First-principles data

Within r2SCAN meta-GGA, the yttrium tungsten silicide YW2Si2 (No. 139) is found to have an ε_2^inter(0.5 eV) of 64, an ε_2^inter(0.75 eV) of 41, an ε_2^inter(1 eV) of 19, an ε_2^inter(1.25 eV) of 19, an ε_2^inter(1.5 eV) of 16 and an ε_2^inter(2 eV) of 18.
dellaite (Ca6Si3O11(OH)2) was studied in r2SCAN meta-GGA, where its elastic constant C45 equals 3.2 GPa, its elastic constant C46 equals -3.0 GPa and its elastic constant C56 equals -0.4 GPa.
Within r2SCAN meta-GGA, CaMg2Au4Zn intermetallic (No. 166) is found to have a density of states at the Fermi level of 0.29 per eV per atom.
Within r²SCAN+rVV10, C7H9NO3 (No. 14) is found to have a mean atoms-in-molecules (AIM) basin volume for C of 10.0 Å3, a mean atoms-in-molecules (AIM) basin volume for H of 4.4 Å3, a mean atoms-in-molecules (AIM) basin volume for O of 16.2 Å3 and a mean atoms-in-molecules (AIM) basin volume for N of 15.6 Å3.
Within r²SCAN+rVV10, C5H8N2O5 (No. 2) is found to have a mean atoms-in-molecules (AIM) basin volume for C of 5.6 Å3, a mean atoms-in-molecules (AIM) basin volume for H of 3.4 Å3, a mean atoms-in-molecules (AIM) basin volume for O of 16.2 Å3 and a mean atoms-in-molecules (AIM) basin volume for N of 14.5 Å3.
Within r2SCAN meta-GGA, SrSnSe2F (No. 129) is found to have an ε_2^inter(3 eV) of 6.4 and an ε_2^inter(5 eV) of 6.0.
CuZn (Pnma) was studied in r2SCAN meta-GGA, where its reflectivity (450 nm) equals 38 %, its reflectivity (550 nm) equals 75 %, its reflectivity (633 nm) equals 90 % and its reflectivity (650 nm) equals 90 %.
FeNiZn2 intermetallic (No. 123) was studied in r²SCAN with spin–orbit coupling, where its total spin magnetisation (μ₀M_spin) equals 0.61 T.
Within r²SCAN+U, the plutonium titanium fluoride PuTiF7 (No. 4) is found to have a J_s of 0.42 T.
Within r2SCAN meta-GGA, V5W4Mn intermetallic (No. 123) is found to have an unscreened intraband plasma energy of 5.73 eV, an unscreened plasma energy (minimum over polarisation directions) of 4.27 eV, an energy of the lowest plasmon mode of 16.21 eV, a solar absorptance of an opaque sample of 36 %, a light transmittance τ_v of a 10 nm layer of 18 % and a hyperbolic window width of 0.00 eV.
Within r²SCAN shifted to the HSE06 gap, the strontium osmium nitride Sr3OsN3 (No. 176) is found to have a static refractive index n(0) of 4.00, a high-frequency dielectric constant of 16.0, a n at 589 nm of 2.01, a Δn(λ → ∞) of 0.202, a Δn at 589 nm of 0.540 and a photon energy at which the direct absorption coefficient reaches 1 μm⁻¹ of 0.38 eV.
Within r2SCAN meta-GGA, the sodium cadmium fluoride Na2CdF4 (No. 55) is found to have a ΔE_f of -2.74 eV/atom.